When alpha-Ta₂C (P3̄m1) (-1.2% biaxial strain in the (0001) plane) is calculated with PET-MAD-S 1.6 (machine-learned potential), the E(ε) − E(0) is 5.613 meV per atom and the mean in-plane normal stress in the tension-positive convention is -5.436 GPa.
When glaserite-type K₃NaSe₂O₈ (-3% uniaxial strain along [1-100]) is calculated with MACE-MPA-0 (machine-learned potential), the E(ε) − E(0) is 2.147 meV per atom and the uniaxial stress (tension positive) is -1.376 GPa.
When TaNbN₂ (P6̄m2) (+2.4% biaxial strain in the (10-10) plane) is calculated with PET-OMat-S (machine-learned potential), the E(ε) − E(0) is 22.85 meV per atom and the mean in-plane normal stress in the tension-positive convention is 13.58 GPa.
When V₂SeS (Pmmn) (+1.6% biaxial strain in the (010) plane, other dimensions held) is calculated with PET-OMAD-S (machine-learned potential), the E(ε) − E(0) is 6.242 meV per atom and the mean in-plane normal stress in the tension-positive convention is 4.196 GPa.
We ran DFT-PBE on a sheet of Bi2Se2Te (-2% biaxial strain in its plane) and found that its E(ε) − E(0) is 6.687 meV per atom and its mean in-plane 2D stress (positive = tensile) is -1.629 N/m.
We ran DFT-PBE on MgSnSiO₅ (Amm2) (+2.4% uniaxial strain along [001], other dimensions held) and found that its E(ε) − E(0) is 5.806 meV per atom and its uniaxial stress (tension positive) is 6.618 GPa.
When zinc-blende InP (F-43m) (+1.2% shear strain between [110] and [001]) is calculated with DFT-PBEsol, the E(ε) − E(0) is 0.493 meV per atom and the shear stress τ is 0.526 GPa.
When a 2D form of GeSe (+2% biaxial strain in its plane) is calculated with DFT (LDA), the E(ε) − E(0) is 6.956 meV per atom and the mean in-plane 2D stress (positive = tensile) is 1.355 N/m.
When Ga₅P₂As₂Sb (Cm) (-3% biaxial strain in the (001) plane) is calculated with MACE-MPA-0 (machine-learned potential), the E(ε) − E(0) is 15.16 meV per atom and the mean in-plane normal stress in the tension-positive convention is -3.511 GPa.
When TiO2 (P3221) (+0.8% biaxial strain in the (0001) plane) is calculated with rev-vdW-DF2, the E(ε) − E(0) is 9.945 meV per atom and the mean in-plane normal stress in the tension-positive convention is 1.373 GPa.
We ran SevenNet-l3i5 (machine-learned potential) on TiMo₃N₄ (P2/m) (+1.6% biaxial strain in the (001) plane, other dimensions held) and found that its E(ε) − E(0) is 10.28 meV per atom and its mean in-plane normal stress in the tension-positive convention is 9.808 GPa.
When wurtzite SiC (-1.5% biaxial strain in the (10-10) plane) is calculated with CHGNet 0.3.0 (machine-learned potential), the E(ε) − E(0) is 4.044 meV per atom and the mean in-plane normal stress in the tension-positive convention is -4.623 GPa.
We ran DFT-PBEsol on RuCo₄Ni₂ (Cm) (-1.6% biaxial strain in the (010) plane) (remark: doubtful) and found that its E(ε) − E(0) is 8.030 meV per atom.
When In₄Se₃S (R3m) (-1.6% biaxial strain in the (0001) plane) is calculated with r2SCAN+D3(BJ) (remark: doubtful: it includes the strain energy of another functional's geometry), the E(ε) − E(0) is 1.531 meV per atom.
We ran PET-OMat-S (machine-learned potential) on Co9Ag2Cu (Pm) (+4.5% shear strain between [100] and [010]) and found that its E(ε) − E(0) is 4.858 meV per atom and its shear stress τ is 2.840 GPa.
We ran MACE-MPA-0 (machine-learned potential) on GeSi₂C₂Sn (Imm2) (+1% uniaxial strain along [010]) and found that its E(ε) − E(0) is 0.526 meV per atom and its uniaxial stress (tension positive) is 1.100 GPa.